We ran r2SCAN on lithium yttrium polyphosphate (No. 15) and found that its specific heat capacity at constant volume c_V (T = 298 K) is 0.679 J/(g K).
When Cu₂NiGeO₄ (No. 10) is calculated with r²SCAN+U, the specific heat capacity at constant volume c_V (T = 298 K) is 0.469 J/(g K).
We ran r2SCAN on Ba₄MnGa₂S₆F₄ (No. 64) and found that its specific heat capacity at constant volume c_V (T = 298 K) is 0.387 J/(g K).
We ran r2SCAN on Gd2WO6 (P2/c) and found that its specific heat capacity at constant volume c_V (T = 298 K) is 0.291 J/(g K).
We ran r2SCAN on ScMoO₄F (No. 12) and found that its specific heat capacity at constant volume c_V (T = 298 K) is 0.590 J/(g K).
When AgSnF₆ (No. 2) is calculated with r2SCAN, the specific heat capacity at constant volume c_V (T = 298 K) is 0.497 J/(g K).
We ran r²SCAN+rVV10 on Tl₅Hg₂I₄Br₅ (No. 140) and found that its specific heat capacity at constant volume c_V (T = 298 K) is 0.169 J/(g K).
We ran r2SCAN on Dy2O2S (P-3m1) and found that its specific heat capacity at constant volume c_V (T = 298 K) is 0.271 J/(g K).